{"formula": "bare Ru(0001) slab", "case": "reaction HfCp(NMe2)3 → Hf(C5H5)(NMe2)2* + NMe2* (HfCp(NMe2)3 = (cyclopentadienyl)tris(dimethylamido)hafnium) at a full inhibitor layer of butyltrihydroxysilane (bound by Si(nBu)(OH)3 → SiC4H11O3* + ½ H2; 5.1 per nm²), less one molecule per cell,, 1.57 nm² periodic slab model", "xc": "r2SCAN+rVV10", "remark": "not checked against measurements; from a constrained structure, not a true saddle; the reference layer relaxed to a lower form", "transition-state level, with the zero of energy at the separated reactants [eV]": 4.08, "energy barrier with respect to the adsorbed state [eV]": 4.81, "increase in TS energy caused by the inhibitor, relative to the uninhibited surface, each at its best site [eV]": 6.57}
{"formula": "bare TiN(100) surface", "case": "reaction [C4H9S]* + CCTBA → [C4H9S]Co2(CO)5(C6H10)* + CO (CCTBA = dicobalt hexacarbonyl tert-butylacetylene) at a full inhibitor layer of butanethiol (bound by BuSH → C4H9S* + ½ H2; 5.6 per nm²), 1.78 nm² periodic slab model", "xc": "rev-vdW-DF2//r2SCAN+rVV10", "remark": "not checked against measurements; from a constrained structure, not a true saddle; the reference layer relaxed to a lower form", "transition-state level, with the zero of energy at the separated reactants [eV]": 6.09}
{"formula": "amorphous HfO2 with 6.7 OH per nm²", "case": "reaction O-H* + HfCl4 → O-HfCl3* + HCl at a full inhibitor layer of methanethiol (bound by MeSH + OH* → CH3S* + H2O; 3.3 per nm²), less one molecule per cell,, 1.19 nm² cell", "xc": "rev-vdW-DF2//r2SCAN+rVV10", "remark": "not checked against measurements; from a constrained structure, not a true saddle; one patch of a glass that a learned potential made", "transition-state level, with the zero of energy at the separated reactants [eV]": -0.34, "increase in TS energy caused by the inhibitor, relative to the uninhibited surface, each at its best site [eV]": 0.97}
{"formula": "bare W(110) slab", "case": "reaction MoO2Br2 → MoO2Br2* (between the inhibitors) at a full inhibitor layer of butanethiol (bound by BuSH → C4H9S* + ½ H2; 6.1 per nm²), less one molecule per cell,, 1.48 nm² periodic slab model", "xc": "rev-vdW-DF2//r2SCAN+rVV10", "remark": "not checked against measurements; the inhibitors move aside, over an unknown barrier; the reference layer relaxed to a lower form; the top may be a constrained point on the way into the layer", "transition-state level, with the zero of energy at the separated reactants [eV]": -0.21}
{"formula": "amorphous SiO₂ surface with an OH density of 4.1 nm⁻²", "case": "reaction O-[C3H9Si]* + TiBr4 → O-TiBr3* + [C3H9Si]Br at a full inhibitor layer of (dimethylamino)trimethylsilane (bound by SiMe3(NMe2) + H* → SiC3H9* + C2H7N; 2.8 per nm²), less one molecule per cell,, 1.45 nm² periodic slab model", "xc": "HSE06-D3(BJ)//r2SCAN+rVV10", "remark": "not checked against measurements; one patch of a glass that a learned potential made; the slab has a lower form", "transition-state level, with the zero of energy at the separated reactants [eV]": 1.37, "energy barrier with respect to the adsorbed state [eV]": 2.10, "E(adsorbed products) − E(separated reactants) [eV]": -0.12, "ΔE, separated reactants → separated products [eV]": 0.04}
{"formula": "bare Cu(111) slab", "case": "reaction HfCl4 → HfCl3* + Cl* at a full inhibitor layer of diethyl disulfide (bound by Et2S2 → 2 C2H5S*; 2.7 per nm²), 1.48 nm² periodic slab model", "xc": "optB88-vdW//r2SCAN+rVV10", "remark": "not checked against measurements; an unconfirmed saddle; the inhibitors move aside, over an unknown barrier", "transition-state level, with the zero of energy at the separated reactants [eV]": 0.13, "energy barrier with respect to the adsorbed state [eV]": 0.73, "increase in TS energy caused by the inhibitor, relative to the uninhibited surface, each at its best site [eV]": 0.84}